{"compound": "SiSn", "space_group": "I-4m2, #119", "system": "substitutional B on the Si site (next to 4 Si), 16.7% B substitution", "method": "r2SCAN", "lattice constant a [Å]": 4.045, "lattice constant c [Å]": 18.41, "mean distance from the doped site to its 4 nearest neighbours [Å]": 2.136, "change in volume per atom [%]": -6.780}